Relaxed structures from a DFT study of SiH3Cl adsorbed on Ru/Si-terminated CsCl-type RuSi(110) precovered with 6.2 CO per nm²

They can include metastable forms and reference structures, such as a clean host or a free molecule. Learned potentials proposed many of the starting structures, and made any amorphous part.

A slab (C6ClH3O6Ru32Si33), relaxed in rev-vdW-DF2 with the first 32 atoms held:
81
Lattice="10.1525 0 0 -3.3842 9.5719 0 0 0 25" pbc="T T F"
Ru 0.846 1.196 6
Si 3.384 1.196 6
Ru 5.922 1.196 6
Si 8.46 1.196 6
Si 0 3.59 6
Ru 2.538 3.59 6
Si 5.076 3.59 6
Ru 7.614 3.59 6
Ru -0.846 5.982 6
Si 1.692 5.982 6
Ru 4.23 5.982 6
Si 6.768 5.982 6
Si -1.692 8.375 6
Ru 0.846 8.375 6
Si 3.384 8.375 6
Ru 5.922 8.375 6
Si 0 0 8.072
Ru 2.538 0 8.072
Si 5.076 0 8.072
Ru 7.614 0 8.072
Ru -0.846 2.393 8.072
Si 1.692 2.393 8.072
Ru 4.23 2.393 8.072
Si 6.768 2.393 8.072
Si -1.692 4.786 8.072
Ru 0.846 4.786 8.072
Si 3.384 4.786 8.072
Ru 5.922 4.786 8.072
Ru -2.538 7.179 8.072
Si 0 7.179 8.072
Ru 2.538 7.179 8.072
Si 5.076 7.179 8.072
Si 3.373 1.206 10.143
Si 8.455 1.184 10.148
Si -0.001 3.586 10.143
Si 1.698 5.988 10.144
Si 6.776 5.976 10.142
Si -1.693 8.377 10.146
Ru 0.819 1.211 10.17
Ru 5.93 1.188 10.166
Ru 2.557 3.582 10.177
Si 5.075 3.593 10.155
Ru 7.595 3.597 10.171
Ru -0.819 5.966 10.166
Ru 4.222 5.996 10.169
Ru 0.818 8.395 10.161
Si 3.388 8.376 10.156
Ru 5.953 8.354 10.164
Si 5.02 0.027 12.167
Si 1.663 2.398 12.187
Si 6.758 2.357 12.197
Si -1.67 4.771 12.178
Si 3.392 4.838 12.201
Si 0.018 7.188 12.193
Si 5.139 7.163 12.209
Si 6.754 9.548 12.221
Ru 2.455 0.064 12.312
Ru 4.292 2.361 12.312
Ru 9.223 2.416 12.319
Ru 0.915 4.75 12.322
Ru 5.867 4.829 12.308
Ru -2.446 7.122 12.312
Ru 2.462 7.258 12.283
Ru 4.303 9.48 12.277
H 7.543 0.314 13.927
H 2.517 6.922 13.944
C 9.328 2.252 14.212
C 3.981 2.607 14.175
C 6.148 4.596 14.179
C 0.824 4.901 14.216
C -2.403 7.098 14.217
C -0.777 9.558 14.208
Si 3.289 8.44 14.274
H 2.28 9.125 15.127
O 3.777 2.778 15.299
O 6.332 4.43 15.306
O 9.369 2.138 15.36
O 0.79 5.009 15.365
O -2.311 7.045 15.365
O -0.69 9.531 15.358
Cl 4.599 7.557 15.633

A slab (C6ClH3O6Ru32Si33), relaxed in rev-vdW-DF2 with the first 32 atoms held:
81
Lattice="10.1525 0 0 -3.3842 9.5719 0 0 0 25" pbc="T T F"
Ru 0.846 1.196 6
Si 3.384 1.196 6
Ru 5.922 1.196 6
Si 8.46 1.196 6
Si 0 3.59 6
Ru 2.538 3.59 6
Si 5.076 3.59 6
Ru 7.614 3.59 6
Ru -0.846 5.982 6
Si 1.692 5.982 6
Ru 4.23 5.982 6
Si 6.768 5.982 6
Si -1.692 8.375 6
Ru 0.846 8.375 6
Si 3.384 8.375 6
Ru 5.922 8.375 6
Si 0 0 8.072
Ru 2.538 0 8.072
Si 5.076 0 8.072
Ru 7.614 0 8.072
Ru -0.846 2.393 8.072
Si 1.692 2.393 8.072
Ru 4.23 2.393 8.072
Si 6.768 2.393 8.072
Si -1.692 4.786 8.072
Ru 0.846 4.786 8.072
Si 3.384 4.786 8.072
Ru 5.922 4.786 8.072
Ru -2.538 7.179 8.072
Si 0 7.179 8.072
Ru 2.538 7.179 8.072
Si 5.076 7.179 8.072
Si 3.373 1.206 10.143
Si 8.456 1.184 10.148
Si -0.001 3.586 10.143
Si 1.698 5.988 10.144
Si 6.776 5.976 10.142
Si -1.693 8.377 10.146
Ru 0.819 1.211 10.17
Ru 5.93 1.187 10.165
Ru 2.558 3.582 10.178
Si 5.075 3.593 10.155
Ru 7.594 3.597 10.171
Ru -0.819 5.965 10.165
Ru 4.221 5.996 10.169
Ru 0.818 8.395 10.161
Si 3.388 8.376 10.155
Ru 5.953 8.354 10.164
Si 5.024 0.028 12.166
Si 1.662 2.396 12.188
Si 6.758 2.355 12.198
Si -1.67 4.771 12.178
Si 3.392 4.839 12.201
Si 0.017 7.184 12.192
Si 5.138 7.162 12.209
Si 6.756 9.55 12.222
Ru 2.455 0.064 12.311
Ru 4.293 2.36 12.311
Ru 9.221 2.416 12.319
Ru 0.916 4.748 12.322
Ru 5.866 4.829 12.308
Ru -2.445 7.121 12.312
Ru 2.46 7.258 12.282
Ru 4.304 9.478 12.278
H 7.55 0.307 13.928
H 2.505 6.925 13.944
C 9.329 2.251 14.211
C 3.975 2.612 14.173
C 6.153 4.593 14.178
C 0.821 4.899 14.215
C -2.415 7.11 14.217
C -0.743 9.541 14.203
Si 3.287 8.438 14.275
H 2.281 9.129 15.126
O 3.766 2.786 15.295
O 6.34 4.426 15.304
O 9.372 2.134 15.359
O 0.783 5.007 15.365
O -2.332 7.067 15.367
O -0.628 9.502 15.351
Cl 4.589 7.547 15.635

A slab (C6ClH3O6Ru32Si33), relaxed in rev-vdW-DF2 with the first 32 atoms held:
81
Lattice="10.1525 0 0 -3.3842 9.5719 0 0 0 25" pbc="T T F"
Ru 0.846 1.196 6
Si 3.384 1.196 6
Ru 5.922 1.196 6
Si 8.46 1.196 6
Si 0 3.59 6
Ru 2.538 3.59 6
Si 5.076 3.59 6
Ru 7.614 3.59 6
Ru -0.846 5.982 6
Si 1.692 5.982 6
Ru 4.23 5.982 6
Si 6.768 5.982 6
Si -1.692 8.375 6
Ru 0.846 8.375 6
Si 3.384 8.375 6
Ru 5.922 8.375 6
Si 0 0 8.072
Ru 2.538 0 8.072
Si 5.076 0 8.072
Ru 7.614 0 8.072
Ru -0.846 2.393 8.072
Si 1.692 2.393 8.072
Ru 4.23 2.393 8.072
Si 6.768 2.393 8.072
Si -1.692 4.786 8.072
Ru 0.846 4.786 8.072
Si 3.384 4.786 8.072
Ru 5.922 4.786 8.072
Ru -2.538 7.179 8.072
Si 0 7.179 8.072
Ru 2.538 7.179 8.072
Si 5.076 7.179 8.072
Ru 5.868 1.239 10.133
Si 8.442 1.168 10.146
Ru 7.669 3.542 10.13
Si 5.093 3.611 10.146
Ru 4.157 6.048 10.132
Si 6.763 5.951 10.146
Ru 5.998 8.312 10.135
Si 3.39 8.41 10.146
Ru 0.837 1.193 10.173
Si 3.382 1.205 10.163
Si 0.003 3.58 10.161
Ru 2.547 3.592 10.17
Ru -0.831 5.966 10.178
Si 1.687 5.996 10.162
Si -1.687 8.366 10.162
Ru 0.829 8.393 10.177
Ru 5.889 4.809 12.067
Ru 4.262 9.546 12.074
Si 5.105 0.036 12.241
Si 1.695 2.396 12.189
Si 8.421 4.741 12.215
Si 3.409 4.831 12.201
Si 0.002 7.189 12.208
Si 6.741 9.522 12.217
Ru 2.49 0.035 12.332
Ru 4.279 2.388 12.328
Si 6.769 2.395 12.264
Ru 9.261 2.396 12.33
Ru 0.893 4.753 12.324
Ru -2.486 7.113 12.345
Ru 2.484 7.244 12.336
Si 5.084 7.179 12.252
C -0.708 2.146 14.2
C 4.091 2.732 14.19
C 0.738 4.848 14.214
C 7.529 6.983 14.233
C 2.713 7.193 14.215
C -0.808 9.553 14.227
O -0.559 1.994 15.335
O 3.956 2.976 15.31
O 0.632 4.912 15.362
O 7.448 6.868 15.379
O 2.854 7.133 15.36
O -0.763 9.521 15.381
Cl 6.431 0.884 15.897
H 5.371 8.736 16.154
Si 4.431 9.432 17.071
H 8.523 0.861 17.907
H 3.684 8.464 17.91

A slab (C6ClH3O6Ru32Si33), relaxed in rev-vdW-DF2 with the first 32 atoms held:
81
Lattice="10.1525 0 0 -3.3842 9.5719 0 0 0 27.5" pbc="T T F"
Ru 0.846 1.196 6
Si 3.384 1.196 6
Ru 5.922 1.196 6
Si 8.46 1.196 6
Si 0 3.59 6
Ru 2.538 3.59 6
Si 5.076 3.59 6
Ru 7.614 3.59 6
Ru -0.846 5.982 6
Si 1.692 5.982 6
Ru 4.23 5.982 6
Si 6.768 5.982 6
Si -1.692 8.375 6
Ru 0.846 8.375 6
Si 3.384 8.375 6
Ru 5.922 8.375 6
Si 0 0 8.072
Ru 2.538 0 8.072
Si 5.076 0 8.072
Ru 7.614 0 8.072
Ru -0.846 2.393 8.072
Si 1.692 2.393 8.072
Ru 4.23 2.393 8.072
Si 6.768 2.393 8.072
Si -1.692 4.786 8.072
Ru 0.846 4.786 8.072
Si 3.384 4.786 8.072
Ru 5.922 4.786 8.072
Ru -2.538 7.179 8.072
Si 0 7.179 8.072
Ru 2.538 7.179 8.072
Si 5.076 7.179 8.072
Ru 5.856 1.242 10.138
Si 8.441 1.177 10.146
Ru -0.781 5.935 10.138
Si 6.79 6.003 10.146
Si -1.704 8.35 10.146
Si 3.397 8.404 10.147
Ru 5.923 8.376 10.078
Ru 0.843 1.192 10.17
Si 3.373 1.195 10.159
Si 0.003 3.58 10.16
Ru 2.537 3.589 10.178
Si 5.073 3.599 10.16
Ru 7.612 3.591 10.174
Si 1.703 5.983 10.16
Ru 4.234 5.987 10.175
Ru 0.849 8.373 10.174
Ru 7.609 0.01 12.083
Ru -2.529 7.175 12.083
Si 5.097 0.02 12.222
Si 1.677 2.371 12.217
Si 6.747 2.372 12.218
Si -1.68 4.812 12.223
Si 3.394 4.798 12.205
Si -0.014 7.151 12.217
Si 5.113 7.23 12.209
Si 6.745 9.538 12.226
Ru 4.21 2.404 12.34
Ru 9.293 2.374 12.321
Ru 0.864 4.772 12.339
Ru 5.94 4.805 12.331
Ru 2.552 7.204 12.331
Ru -0.86 9.551 12.321
C 9.076 2.285 14.201
C 4.181 2.426 14.242
C 0.889 4.755 14.242
C 6.027 4.985 14.214
C 2.69 7.341 14.215
C -0.871 9.32 14.2
O 8.895 2.231 15.34
O -0.859 9.133 15.339
O 4.174 2.44 15.395
O 0.903 4.755 15.395
O 6.095 5.114 15.36
O 2.786 7.445 15.361
H 6.441 9.224 16.574
Cl 1.261 1.839 17.637
Si 0.27 0.038 17.882
H -2.129 8.587 18.316
H 9.36 0.222 18.904

A slab (C6ClH3O6Ru32Si33), relaxed in rev-vdW-DF2 with the first 32 atoms held:
81
Lattice="10.1525 0 0 -3.3842 9.5719 0 0 0 27.5" pbc="T T F"
Ru 0.846 1.196 6
Si 3.384 1.196 6
Ru 5.922 1.196 6
Si 8.46 1.196 6
Si 0 3.59 6
Ru 2.538 3.59 6
Si 5.076 3.59 6
Ru 7.614 3.59 6
Ru -0.846 5.982 6
Si 1.692 5.982 6
Ru 4.23 5.982 6
Si 6.768 5.982 6
Si -1.692 8.375 6
Ru 0.846 8.375 6
Si 3.384 8.375 6
Ru 5.922 8.375 6
Si 0 0 8.072
Ru 2.538 0 8.072
Si 5.076 0 8.072
Ru 7.614 0 8.072
Ru -0.846 2.393 8.072
Si 1.692 2.393 8.072
Ru 4.23 2.393 8.072
Si 6.768 2.393 8.072
Si -1.692 4.786 8.072
Ru 0.846 4.786 8.072
Si 3.384 4.786 8.072
Ru 5.922 4.786 8.072
Ru -2.538 7.179 8.072
Si 0 7.179 8.072
Ru 2.538 7.179 8.072
Si 5.076 7.179 8.072
Si 8.45 1.168 10.147
Ru 5.855 1.251 10.133
Ru 7.681 3.534 10.132
Si 5.086 3.618 10.147
Ru 4.162 6.039 10.134
Si 6.759 5.954 10.146
Ru 5.991 8.319 10.133
Si 3.394 8.404 10.146
Ru 0.849 1.188 10.178
Si 3.379 1.207 10.164
Si 0.005 3.579 10.163
Ru 2.535 3.598 10.177
Ru -0.842 5.973 10.177
Si 1.687 5.993 10.163
Si -1.687 8.366 10.163
Ru 0.843 8.385 10.178
Ru 5.92 4.788 12.066
Ru 4.231 9.569 12.066
Si 5.105 0.036 12.224
Si 1.693 2.396 12.209
Si 6.769 2.393 12.246
Si 8.429 4.746 12.217
Si 3.41 4.822 12.221
Si 0.002 7.182 12.207
Si 5.078 7.18 12.246
Si 6.74 9.532 12.22
Ru 2.536 0.003 12.33
Ru 4.235 2.424 12.342
Ru 9.302 2.362 12.34
Ru 0.847 4.783 12.329
Ru 7.618 7.145 12.341
Ru 2.536 7.211 12.346
C 2.54 0.007 14.227
C 9.246 2.171 14.23
C 4.297 2.616 14.232
C 0.798 4.809 14.224
C 7.55 6.967 14.232
C 2.639 7.357 14.236
O 2.542 0.008 15.382
O 9.197 2.03 15.374
O 4.35 2.761 15.375
O 0.755 4.826 15.378
O 7.498 6.832 15.377
O 2.721 7.463 15.383
H 5.121 5.701 17.305
H 2.824 4.906 17.473
Si 3.997 5.408 18.235
H 3.637 6.621 19.013
Cl 4.605 3.932 19.547

A slab (C6O6Ru32Si32), relaxed in rev-vdW-DF2 with the first 32 atoms held:
76
Lattice="10.1525 0 0 -3.3842 9.5719 0 0 0 25" pbc="T T F"
Ru 0.846 1.196 6
Si 3.384 1.196 6
Ru 5.922 1.196 6
Si 8.46 1.196 6
Si 0 3.59 6
Ru 2.538 3.59 6
Si 5.076 3.59 6
Ru 7.614 3.59 6
Ru -0.846 5.982 6
Si 1.692 5.982 6
Ru 4.23 5.982 6
Si 6.768 5.982 6
Si -1.692 8.375 6
Ru 0.846 8.375 6
Si 3.384 8.375 6
Ru 5.922 8.375 6
Si 0 0 8.072
Ru 2.538 0 8.072
Si 5.076 0 8.072
Ru 7.614 0 8.072
Ru -0.846 2.393 8.072
Si 1.692 2.393 8.072
Ru 4.23 2.393 8.072
Si 6.768 2.393 8.072
Si -1.692 4.786 8.072
Ru 0.846 4.786 8.072
Si 3.384 4.786 8.072
Ru 5.922 4.786 8.072
Ru -2.538 7.179 8.072
Si 0 7.179 8.072
Ru 2.538 7.179 8.072
Si 5.076 7.179 8.072
Ru 5.875 1.23 10.118
Ru 4.278 5.949 10.118
Ru 5.997 8.325 10.134
Ru 0.772 8.426 10.135
Si 3.384 8.375 10.133
Ru 0.816 1.214 10.167
Si 3.379 1.203 10.167
Si 8.435 1.166 10.159
Si 0 3.59 10.162
Ru 2.533 3.593 10.175
Si 5.077 3.59 10.159
Ru 7.62 3.587 10.175
Ru -0.816 5.965 10.167
Si 1.717 6.013 10.159
Si 6.775 5.977 10.167
Si -1.692 8.376 10.157
Ru 2.529 7.235 12.074
Ru 4.238 9.515 12.074
Si 6.755 2.307 12.197
Si 1.654 2.393 12.197
Si -1.654 4.787 12.197
Si 3.398 4.872 12.197
Si 0.044 7.191 12.199
Si 6.725 9.56 12.199
Ru 2.475 0.049 12.316
Si 5.126 0 12.315
Ru 4.271 2.369 12.303
Ru 9.243 2.407 12.348
Ru 0.909 4.771 12.348
Ru 5.884 4.813 12.303
Ru -2.473 7.133 12.316
Si 5.026 7.179 12.315
C 9.254 2.239 14.236
C 3.99 2.594 14.177
C 6.165 4.588 14.177
C 0.898 4.939 14.236
C 7.531 7.22 14.212
C -0.763 9.535 14.213
O 3.801 2.75 15.305
O 6.355 4.432 15.304
O 9.255 2.132 15.385
O 0.898 5.045 15.385
O 7.426 7.276 15.36
O -0.659 9.48 15.36
